Task: estimate the MACE-MPA-0 (machine-learned potential) result for NbWMo2Ge8 (space group Pmmm).
Answer: E_form -0.14 eV/atom

Task: estimate the LAK result for ordered Si0.75Ge0.25O2 (space group P2).
Answer: E_form -2.53 eV/atom

Task: estimate the WC result for Ta3WTiC5 (space group Imm2) (remark: doubtful: it includes the strain energy of another functional's geometry).
Answer: E_form -0.59 eV/atom

Task: estimate the DFT (PBE) result for a sheet of Hg2SnBr6.
Answer: E_form -0.66 eV/atom

Task: estimate the DFT-LDA result for Y3Sc2InSb6 (space group P3m1) (remark: doubtful: it includes the strain energy of another functional's geometry).
Answer: E_form -0.86 eV/atom

Q: What does DFT (PBE) give for LiGaO2 (space group Pna21)?
A: The E_form is -2.01 eV/atom.

Q: What does DFT-LDA give for GeBi3SbS7 (space group P3m1)?
A: The E_form is -0.36 eV/atom.

Task: estimate the RPBE result for SnGeSi2O8 (space group Cmm2).
Answer: E_form -1.78 eV/atom